Simulation summary

Ba2YPdO6 (Fm-3m), neutral Pd vacancy, 40-atom cell by hybrid DFT (HSE06) -> mean density of states in a window of roughly ±0.4 eV centred on E_F 0.657 states/eV per atom